First-principles data

HSE06 hybrid DFT gives O_i near the a-Al2O3/a-InGaZnO4 interface (1.5 Å into the amorphous InGaZnO4 from interface 2, bonded to 1 In + 2 O at charge +2, bonded to 1 Al + 1 Ga + 1 In + 1 Zn at charge -2) (remark: one site in one model; not converged with the cell's size; this method missed its lab check) an effective correlation energy U (charge +1) of 0.96 eV.
r2SCAN meta-GGA gives a complex of a Li-for-Zn substitution and an Al-for-Zn substitution in zinc oxide (most stable geometry for each charge state) (remark: not checked against measurements) a relaxation volume (charge 0) of -6.7 Å³, a slope of the formation energy with tensile biaxial strain in the (001) plane (charge 0) of 64 meV/%, a slope of the formation energy with tensile strain under uniaxial stress along [100] (charge 0, minimum over orientations) of 15 meV/% and a slope of the formation energy with tensile strain under uniaxial stress along [100] (charge 0, maximum over orientations) of 18 meV/%.
DFT (PBEsol) predicts that the band of the O-Si stretch of SiH bonded to Hf and two O (one mode per cell) at the reacting site after the step O-H* + SiH3(NSi2H6) → O-SiH3* + disilazane on hydroxylated m-HfO2(-111) with 2.3 terminal and 2.3 bridging OH groups per nm² (cell area 1.3 nm²) (remark: such values missed their lab check in r2SCAN+rVV10; the product may have lower forms) has a harmonic wavenumber of 714 cm-1.
LC-ωPBE-D3(BJ)/SMD//B3LYP-D4 gives the aqueous cleavage of the Si-Ge bond of Si(GeH3)3-GeH3 (a cluster model of SiGe) by water (helped by NH3) (3 further explicit waters, etchant at 1 mol/L, associative path) (remark: this method missed its lab check) a Gibbs energy of the product complex relative to the separated reactants (25 °C) of -9.6 kJ/mol.
r2SCAN meta-GGA predicts that a Ga atom (with a share of the trapped electrons; neighbours O at 1.87 and 1.92 Å; H at 1.69 Å; nearest metal Ga at 2.47 Å; 1.69 Å from the defect) at an O vacancy with one H 2.8 Å away (charge -1; as H on metal; the missing O was bonded to 3 Ga; the metals nearest to the vacant site are Ga at 1.5 Å, Ga at 1.7 Å, Ga at 2.2 Å, Ga at 3.2 Å and Ga at 3.3 Å) in amorphous ternary oxide containing indium and gallium in a mole ratio of 1 to 5 (remark: a learned potential made the glass; metals trap two of the electrons, and in HSE06 such forms are almost never as stable as charge +1) has a gain of s electrons in the atom's sphere (relative to the same atom without the defect) of 0.14.
HSE06 hybrid DFT gives an As dangling bond (backed by two Ga) with added F near the interface of Al2O3 on As-terminated GaAs(001) (d = 0.7 Å into GaAs, interface 1: upper As-term. GaAs(001)/Al2O3) (remark: one site in one model; the site was built around H, so may be tight; a lower structure may be missing; the passivant doesn't stay bonded at the defect; the defect moves or rebonds away from this site; not checked against measurements) a binding energy (positive if bound) relative to interstitial F 8.9 Å into the GaAs (Fermi level at the VBM of GaAs) of 2.31 eV, a binding energy (positive if bound) relative to interstitial F 8.9 Å into the GaAs (Fermi level at mid-gap of GaAs) of 2.65 eV and a binding energy (positive if bound) relative to interstitial F 8.9 Å into the GaAs (Fermi level at the CBM of GaAs) of 1.88 eV.
rev-vdW-DF2 predicts that WCl5 adsorbed on Si-terminated tetragonal WSi2(112) precovered with 4.8 CH3 per nm² (surface cell area 1.24 nm²) (remark: an adsorbed state may be short-lived) has a longest W-Cl bond length within the adsorbate of 2.39 Å.
optB88-vdW//rev-vdW-DF2 predicts that *BH3 → *BH2 + *H on Rh(211) predosed with chlorine to 5.6 atoms nm⁻² (surface cell area 1.07 nm²) (remark: the same calculation in rev-vdW-DF2 missed its lab check on clean surfaces' barriers; any barrier to entering the layer is left out; the top lies below the separated reactants or products) has an energy of the transition state relative to the gas-phase reactant of -1.58 eV.
PBE0-D3(BJ) on r2SCAN+rVV10 geometries gives the reaction In-O + NH3 → In-NH2 + H-O of one molecule with one In-O bond in vitreous In2O3 (single representative site, r(In–O) = 2.16 Å, 6 O on the attacked In, 4 In on the leaving O, angles to the bond 100°/110°/127°) (remark: barely checked against measurements; a learned potential made the glass; other bonds change too; probably about 0.2 eV too low, to judge by coupled cluster on molecules; the search is unsure in glasses with a metal; includes the molecule's move from another atom, where it may react more easily) an activation barrier (from the molecule's lowest state beside the bond) of 0.41 eV.
r2SCAN meta-GGA predicts that an O atom (bonded to 3 In and 1 Ga; 2.74 Å from the defect) at an O vacancy holding two H (charge +2; as one H on metal and a hydroxyl; the missing O was bonded to 2 Ga and 1 Zn; nearest metals Ga at 1.8 Å, Zn at 1.9 Å, Ga at 2.8 Å, Ga at 3.2 Å and In at 3.5 Å) in amorphous indium gallium zinc oxide with an atomic ratio of In:Ga:Zn = 10:1:1 (remark: such values missed their lab check; a learned potential made the glass) has a quadrupole coupling C_Q of ¹⁷O of -2.69 MHz and a field-gradient asymmetry η of 0.44.
r2SCAN+rVV10 on r2SCAN geometries gives an extra Ni atom in amorphous Si2N2O (charge +2, Fermi level at mid-gap, mean over cells' lowest sites) (remark: not checked against measurements; a learned potential made the glass; the guest binds to a flaw of the glass in some cells) a solution energy (against bulk Ni) of 3.52 eV and a solution energy (against a free Ni atom) of -1.33 eV.
B2GP-PLYP-D3(BJ)//ωB97X-D3(BJ) gives gaseous LaCl3(thf) (name: trichloro(tetrahydrofuran)lanthanum) (remark: not checked against measurements; an electronic state is unsure) a vertical ionization energy of 10.63 eV.
HISS + one-dimensional multiphonon theory with HSE06 coupling predicts that a complex of Zn on the Ga site and a N-for-O substitution in IGZO [P2/m, no. 10] (ordered-cation model, O site with local environment Ga×2, Zn×2, mean 2.03 Å, N↑ − N↓ equivalent to 1 μB at q = -1 and 0 μB at q = -2) (remark: the pair isn't bound at some charges; such values missed their lab check badly, and real capture can be far faster) has a direct multiphonon capture cross-section at 300 K (electron capture at charge -1) of 3.5e-18 cm².
optB88-vdW on rev-vdW-DF2 geometries gives an ordered monolayer of the phosphonic acid C8H19O3P (R-PO(OH)2 → RPO3H* + ½ H2, R = octyl) on bare WC(0001), ending in W (3.9 molecules/nm², 2 per cell) (remark: this kind of calculation missed its lab check; such changes were mostly too negative; noisy by about 0.05 eV) a change in work function on coating of -2.69 eV.
HSE06 (relaxed in HSE06) predicts that O at an interstitial site in a-Ga2O3 (site where the 0 charge state forms a peroxide anion, each O coordinated to two Ga, at 1.95 and 1.97 Å for one O and 1.91 and 2.03 Å for the other) (remark: a learned potential made the glass; not checked against measurements, and a related check on crystals missed; one site in one model; includes a lasting rearrangement of the glass) has a transition level below conduction band (-1/-2) of 2.06 eV, a transition level above valence band (0/-2) of 1.90 eV and a transition level above valence band (-1/-2) of 1.55 eV.
LAK ΔSCF on r2SCAN geometries predicts that an Al atom (bonded to 4 O at 1.77 to 1.88 Å; 2.6 Å from the defect's centre; 2.5 Å into the amorphous Al2O3 from the electrode's outer plane) at H on O's site (1.0 Å outside the electrode's outer plane) in a stack of amorphous Al2O3 between Mo(110) electrodes with 6.2 more O per nm² (remark: atoms' shifts narrowly missed their lab check; one small model of the interface; the stack has a lower, rebuilt form; the oxide's binding energies are probably too high) has a core-level Al 2p binding energy (from the Fermi level, calibrated to one measured line) of 74.42 eV.